Compound & Space group & System & Theory & Remark & Result & experiment \\
\hline
D03 Fe3Ga & Fm-3m & Ge substituting for Fe (next to 8 Fe), 16.7% Ge & PBEsol & - & lattice constant a 5.641 Å; mean distance from the doped site to its 8 nearest neighbours 2.444 Å; change in volume per atom -1.288 % & - \\
La$_4$PtSeTe$_2$ & Imma & - & r2SCAN & - & density 7.105 g/cm³; mean distance to the nearest neighbour 3.080 Å; lattice constant a 8.685 Å; lattice constant b 12.83 Å; lattice constant c 9.100 Å; mean distance from Te to its 6 nearest neighbours 3.256 Å & - \\
LuB2C & Pbam & - & LDA & doubtful: it includes the strain energy of another functional's geometry & formation energy -0.61 eV per atom & - \\
trirutile-type MgBi$_2$O$_6$ & - & - & SOGGA11 & - & calculated widest gap near the Fermi level 0.213 eV; calculated gap between filled and empty levels 0.213 eV & band gap 1.61 eV (trirutile) \\
Nb$_5$Te$_4$ & I4/m & Mg substituting for Nb (7-fold site), 1 of 15 replaced & PBEsol & doubtful: it relaxed to a cell whose proportions differ from the given one's by over 8% & substitution energy 0.08 eV & - \\
Hf6In2N & Fm-3m & neutral Hf vacancy, 36-atom cell & HLE17 & - & density of states within about 0.4 eV of the Fermi level 0.866 states/eV per atom & - \\
(001)-oriented K$_3$WS$_4$ surface & I$\bar{4}$3m & film 19.0 angstroms in thickness & HSE06 & doubtful: it includes the strain energy of another functional's geometry & surface energy 0.21 J/m² & - \\
Hf4RhPd & Cmmm & (010) surface, 10.5 Å film & r2SCAN & - & calculated band gap 0.00 eV & - \\